Computed values

formula, case, method, remark, lattice constant [Å], biaxial strain ε applied to the ZrS2 layer [%], biaxial strain of the CdI2-type ZnBr2 layer [%], change in electrostatic potential difference across the slab (vacuum above minus vacuum below) [mV], magnitude of ΔP_2D/2 on switching (out-of-plane dipole per unit area) [pC/m], E_bind in the AbC AcB configuration [meV Å⁻²]
antiparallel bilayer of CdI2-type ZnBr2 on ZrS2 sliding from AbC AcB to AbC BaC stacking, "anion positions in capital letters, lowest plane first, strained to remove the lattice mismatch", r²SCAN+rVV10, not checked against measurements, 3.695, 0.49, -0.79, -29.5, 0.131, 14.67